We ran LDA on the (110) face of Ni7Cu3 (C2/m, No. 12) (10.1 Å film) (remark: doubtful: it includes the strain energy of another functional's geometry) and found that its surface energy is 3.07 J/m². We ran PET-OMat-S (machine-learned potential) on Sr2FeRuO6 (Fm-3m, No. 225) and found that its volume is 12.4 Å³ per atom.